Computed values

pristine molybdenum (110) substrate, surface Mo atom (bonded to 10 Mo, and to Cl of the adsorbate; 0.1 Å above the adsorbate-free surface's top heavy atom; one of 3 alike) beside reacted ClF3 (split into Cl (on Mo) and 3 × F (on Mo)), coverage 0.89 per nm²
functional: r2SCAN ΔSCF on r2SCAN+rVV10 geometries
remark: its lab check passed, but had no case like this; other products may be lower
binding energy of the Mo 3d5/2 photoemission line (zero at the Fermi level, calibrated using one measured line): 227.75 eV
XPS chemical shift of Mo 3d5/2 from the substrate component: -0.15 eV
Mo 3d5/2 initial-state shift vs. the substrate line: -0.05 eV
Mo 3d5/2 final-state shift vs. the substrate line: -0.10 eV